Calculated properties

We ran DD-PBE0 on F occupying the oxygen site in underdense a-InGaZnO4 (ρ = 5.53 g cm⁻³) (EF = E_CBM, chemical potentials from ½F2 and ½O2, O site with bonds of 1.90 Å to Ga, 2.02 and 2.12 Å to Zn and 2.11 Å to In before substitution) (remark: a learned potential made the glass; not checked against measurements; one site in one model) and found that its formation energy at charge +1 is -0.35 eV. We ran transition-state theory on rev-vdW-DF2//r2SCAN+rVV10 on the reaction O-H* + AlMe2(OiPr) → O-AlMe2* + iPrOH (AlMe2(OiPr) = isopropoxodimethylaluminium) on methylated amorphous SiO2 (a model of SiOCH), with 2.8 Si-CH3 and 1.4 OH per nm² (1.45 nm² cell, gas at 10 Pa) (remark: this method missed its lab check on sticking probabilities; an upper limit; no saddle was found; one patch of a glass that a learned potential made; the slab may have a lower form) and found that its log10(net TOF / s⁻¹) at 150 °C, without competing reactions is 4.4, its log10(net TOF / s⁻¹) at 250 °C, without competing reactions is 4.3, its log10(net TOF / s⁻¹) at 350 °C, without competing reactions is 4.3 and its log10(net TOF / s⁻¹) at 450 °C, without competing reactions is 4.3. We ran r2SCAN+rVV10 on the band of the symmetric Ru-O stretch of O bonded to C and three Ru (mixed with the skeletal bend at Ru bonded to O and 9 Ru; motion of the slab's own bonds; one mode per cell) at the reacting site before the step OMe* + H* → MeOH (earlier: MeOH dissociates at a bond to H) on bare (0001)-oriented Ru (cell covering 1.0 square nanometres) and found that its average interatomic distance in the bonds that stretch is 2.142 Å, its Cartesian interatomic force constant along the bond is 5.3 eV/Å² and its assigned motion's contribution to the vibrational band is 57 %. When SiI4 adsorbed on Si(100)-(2×1), with one OH and one H on each dimer, and every OH on the same side of the row (coverage 0.85 per nm², intact) is calculated with r2SCAN+rVV10, the length of the shortest O-H···I H-bond, measured from the surface H atom to the acceptor is 2.77 Å and the largest Δr(I–Si) upon adsorption is 0.019 Å. We ran transition-state theory on r2SCAN+rVV10 on the reaction [C6H6N]* + MoCl5 → Cl* + [C6H6N]MoCl4 at a full inhibitor layer of aniline (bound by aniline + OH* → C6H6N* + H2O; 4.2 per nm²) on amorphous HfO2 with 6.7 OH/nm² (lateral cell area 1.19 nm², under 10 Pa of gas) (remark: not checked against measurements; from a constrained structure, not a true saddle; one patch of a glass that a learned potential made; with estimated vibrations) and found that its log10 of the reverse rate constant in s⁻¹ at 400 °C is -1.0 and its log10 of the reaction probability at 400 °C is -6.7. We ran rev-vdW-DF2 on SO2(ads) on clean Mo(110) (molecular adsorption, coverage 0.89 nm⁻²) (remark: at best metastable, as a reacted form is lower in r2SCAN+rVV10) and found that its shortest interfacial S-Mo bond, adsorbate S to substrate Mo is 2.37 Å.